First-principles data

Crystal; Space group; Theory; Result
Ba2SrIn; I-4; r2SCAN meta-GGA; "5p orbital population per Ba atom (occupied states) 6.0; Ba 5p-band center vs. EF (occupied states) -14.52 eV; 5s orbital population per In atom (occupied states) 1.7; In 5s-band center vs. EF (occupied states) -4.94 eV; 5p orbital population per In atom (occupied states) 3.5; In 5p-band center vs. EF (occupied states) -0.79 eV"
Au3Ir3La8N; R-3m, No. 166; r2SCAN meta-GGA; "5d orbital population per Au atom (occupied states) 9.6; Au 5d-band center vs. EF (occupied states) -5.05 eV; 2p orbital population per N atom (occupied states) 4.0; N 2p-band center vs. EF (occupied states) -3.15 eV"
VNb6Ta2; P-1, No. 2; r2SCAN meta-GGA; "5d orbital population per Ta atom (occupied states) 4.0; Ta 5d-band center vs. EF (occupied states) -1.70 eV; 4d orbital population per Nb atom (occupied states) 4.3; Nb 4d-band center vs. EF (occupied states) -1.70 eV; 3d orbital population per V atom (occupied states) 3.8; V 3d-band center vs. EF (occupied states) -1.34 eV"
GaRh3La2Ge4; P-4m2, No. 115; r2SCAN meta-GGA; "4p orbital population per Ge atom (occupied states) 2.7; Ge 4p-band center vs. EF (occupied states) -3.30 eV"
AlWV2; P4/mmm, No. 123; r2SCAN meta-GGA; "3d orbital population per V atom (occupied states) 3.9; V 3d-band center vs. EF (occupied states) -1.92 eV; 5d orbital population per W atom (occupied states) 5.0; W 5d-band center vs. EF (occupied states) -2.57 eV; 3p orbital population per Al atom (occupied states) 2.5; Al 3p-band center vs. EF (occupied states) -3.18 eV"
Cr2Ba3O6; R-3c, No. 167; r²SCAN+U; "5p orbital population per Ba atom (occupied states) 5.8; barium 5p band centre (filled states only, valence band top at zero) -11.64 eV; 3d orbital population per Cr atom (occupied states) 4.1; chromium 3d band centre (filled states only, valence band top at zero) -2.06 eV; 2p orbital population per O atom (occupied states) 5.2; oxygen 2p band centre (filled states only, valence band top at zero) -2.65 eV"
La8Bi3As3; C2; r²SCAN+rVV10; "5d orbital population per La atom (occupied states) 2.1; 4f orbital population per La atom (occupied states) 0.2; La 4f-band center vs. EF (occupied states) -1.70 eV; 6s orbital population per Bi atom (occupied states) 1.5; Bi 6s-band center vs. EF (occupied states) -10.88 eV; 6p orbital population per Bi atom (occupied states) 3.6"
GeBi2Po4; R-3m, No. 166; r²SCAN+rVV10; "4s orbital population per Ge atom (occupied states) 1.9; germanium 4s band centre (filled states only, valence band top at zero) -7.46 eV; 4p orbital population per Ge atom (occupied states) 2.2; germanium 4p band centre (filled states only, valence band top at zero) -3.20 eV; 6s orbital population per Bi atom (occupied states) 2.0; bismuth 6s band centre (filled states only, valence band top at zero) -10.97 eV"
IrCoMn6; Amm2, No. 38; r2SCAN meta-GGA; "3d orbital population per Mn atom (occupied states) 5.6; Mn 3d-band center vs. EF (occupied states) -3.20 eV; 3d orbital population per Co atom (occupied states) 7.9; Co 3d-band center vs. EF (occupied states) -2.08 eV; 5d orbital population per Ir atom (occupied states) 8.2; Ir 5d-band center vs. EF (occupied states) -3.29 eV"
C9H12CuN4O6; P-1, No. 2; r²SCAN+rVV10; "3d orbital population per Cu atom (occupied states) 9.3; copper 3d band centre (filled states only, valence band top at zero) -1.96 eV; 2p orbital population per C atom (occupied states) 2.5; carbon 2p band centre (filled states only, valence band top at zero) -5.81 eV; 2p orbital population per O atom (occupied states) 4.8; oxygen 2p band centre (filled states only, valence band top at zero) -3.96 eV"
PdYF6; P-1, No. 2; r2SCAN meta-GGA; "4d orbital population per Y atom (occupied states) 0.9; yttrium 4d band centre (filled states only, valence band top at zero) -4.21 eV; 4d orbital population per Pd atom (occupied states) 7.9; palladium 4d band centre (filled states only, valence band top at zero) -3.04 eV; 2p orbital population per F atom (occupied states) 5.6; fluorine 2p band centre (filled states only, valence band top at zero) -3.78 eV"
Al6IrGe2; P-62m, No. 189; r2SCAN meta-GGA; "5d orbital population per Ir atom (occupied states) 8.2; Ir 5d-band center vs. EF (occupied states) -4.00 eV; 3p orbital population per Al atom (occupied states) 1.9; Al 3p-band center vs. EF (occupied states) -4.92 eV; 4s orbital population per Ge atom (occupied states) 1.3; Ge 4s-band center vs. EF (occupied states) -8.97 eV"
LuTaB4; Immm; r2SCAN meta-GGA; "5d orbital population per Lu atom (occupied states) 2.4; Lu 5d-band center vs. EF (occupied states) -4.75 eV; 4f orbital population per Lu atom (occupied states) 13.9; Lu 4f-band center vs. EF (occupied states) -4.13 eV; 5d orbital population per Ta atom (occupied states) 3.8; Ta 5d-band center vs. EF (occupied states) -3.97 eV"
AgHf4S8; F-43m; r2SCAN meta-GGA; "4d orbital population per Ag atom (occupied states) 9.8; Ag 4d-band center vs. EF (occupied states) -4.67 eV; 5d orbital population per Hf atom (occupied states) 2.6; 3p orbital population per S atom (occupied states) 4.6; S 3p-band center vs. EF (occupied states) -4.36 eV"
Al4Pt3NiLa2; P-4m2, No. 115; r2SCAN meta-GGA; "5d orbital population per Pt atom (occupied states) 9.0; Pt 5d-band center vs. EF (occupied states) -3.87 eV; 3p orbital population per Al atom (occupied states) 2.1; Al 3p-band center vs. EF (occupied states) -3.14 eV"
Zn3AgMg2; R-3m, No. 166; r2SCAN meta-GGA; "4d orbital population per Ag atom (occupied states) 9.8; Ag 4d-band center vs. EF (occupied states) -5.79 eV; 3d orbital population per Zn atom (occupied states) 10; Zn 3d-band center vs. EF (occupied states) -7.90 eV"